Calculated properties

vdW-DF-cx predicts that WMoN₂ (space group C2/m) (ε_[010] = +2.4%, uniaxial) has a density of electronic states g(E) within roughly 0.4 eV on either side of the Fermi level of 0.449 states/eV per atom. LDA predicts that Si7Ge3Sn4 (space group R3m) (at 1.5 GPa) (remark: doubtful) has a density of electronic states g(E) within roughly 0.4 eV on either side of the Fermi level of 0.103 states/eV per atom. PBE gives La₂ScIn₉ (space group P3̄m1) a density of electronic states g(E) within roughly 0.4 eV on either side of the Fermi level of 0.482 states/eV per atom. LDA predicts that W3ReSe6Te2 (space group Pmm2) has a density of electronic states g(E) within roughly 0.4 eV on either side of the Fermi level of 0.231 states/eV per atom. GFN1-xTB (tight binding) predicts that TiSSe (space group P6̄m2) (P6̄m2 ordering, 0% unlike pairs) (remark: doubtful: it relaxed to a cell whose proportions differ from the given one's by over 8%) has a density of electronic states g(E) within roughly 0.4 eV on either side of the Fermi level of 0.870 states/eV per atom. LDA (VWN) gives InVTe₄ (space group P6̄m2) (without spin polarization) (remark: doubtful) a density of electronic states g(E) within roughly 0.4 eV on either side of the Fermi level of 0.794 states/eV per atom. SCAN gives NiAs-type CrSb (space group P63/mmc) (spins alternating (10-10) planes) a density of electronic states g(E) within roughly 0.4 eV on either side of the Fermi level of 0.449 states/eV per atom and a max. atomic spin moment ms of 3.269 μB. In experiments on CrSb (B8_1 (NiAs type), P63/mmc), the ordered moment is 2.7 μB (for Cr, given as 2S, below Neel point, neutron diffraction). PBE+D3(BJ) predicts that Al₃B₅Sb₈ (space group P3m1) has a density of electronic states g(E) within roughly 0.4 eV on either side of the Fermi level of 0.365 states/eV per atom. PBEsol predicts that AuCu5Sn6 (space group P-3m1) (at 2 GPa) has a density of electronic states g(E) within roughly 0.4 eV on either side of the Fermi level of 0.314 states/eV per atom. LDA gives Ti₄Ta₃VC₈ (space group C2/m) (ε_[001] = -2.4%, uniaxial) (remark: doubtful: the average over energy may be far from the value at the Fermi level itself, and can even change the other way) a density of electronic states g(E) within roughly 0.4 eV on either side of the Fermi level of 0.338 states/eV per atom. r2SCAN+D3(BJ) predicts that W3NbS4Te4 (space group P3m1) (-1.2% biaxial strain in the (0001) plane) (remark: doubtful) has a density of electronic states g(E) within roughly 0.4 eV on either side of the Fermi level of 0.251 states/eV per atom. PBEsol gives HfW₃O₈ (space group P2/m) a density of electronic states g(E) within roughly 0.4 eV on either side of the Fermi level of 0.368 states/eV per atom. PBE gives MoGeSi (space group Pnma) a density of electronic states g(E) within roughly 0.4 eV on either side of the Fermi level of 0.120 states/eV per atom. PBEsol predicts that HgBa2Ca2Zn3O8 (space group P4/mmm) (+1.6% uniaxial strain along [100]) has a density of electronic states g(E) within roughly 0.4 eV on either side of the Fermi level of 0.130 states/eV per atom, a total energy per atom referenced to zero strain of 1.004 meV/atom and a uniaxial stress (tension positive) of 1.453 GPa. PBE predicts that Ta₂WMoSi₈ (space group Cmm2) ((100) in-plane biaxial strain of -3%, no out-of-plane cell relaxation) has a density of electronic states g(E) within roughly 0.4 eV on either side of the Fermi level of 0.226 states/eV per atom, a total energy per atom referenced to zero strain of 47.63 meV/atom and a mean in-plane normal stress in the tension-positive convention of -19.36 GPa. WC predicts that Cu₆SeS₅ (space group P3m1) has a density of electronic states g(E) within roughly 0.4 eV on either side of the Fermi level of 0.310 states/eV per atom.